Simulation summary

crystal, symmetry, system, method, static dielectric constant
K2NiF4-type C2S, -, +2.4% uniaxial strain along [110], r2SCAN+D4, 16.1
rhombohedral I6InNa3, "R-3, no. 148", -, PBEsol, 9.0